At the phonons at Γ and the response to a field (r2SCAN+rVV10) level, thorium(IV) selenide (ThSe2) in Pnma, no. 62 shows a static permittivity, as AMSET was given it of 26.6 and a polar phonon's effective energy of 22 meV.
At the Meep, on PBEsol level, indium(II) telluride (InTe) in Fm-3m, no. 225 (gap: HSE06, wavelength: 193, period: 100, width: 30, height: 150) shows a wire-grid extinction ratio at 193 nm of 15.1 dB and a wire-grid transmittance at 193 nm of 29 %.